DFT results

[DFT-r2SCAN] InGaF4 in Pnma: calculated electronic band gap = 2.18 eV
[DFT-r2SCAN] KSn2I4Br in Cmcm: calculated electronic band gap = 1.56 eV
[DFT-r2SCAN] Ca2As2O5 in Pnma: calculated electronic band gap = 3.20 eV
[DFT-HSE06] SrLa23V7O44(CO4) in Pm: calculated electronic band gap = 2.59 eV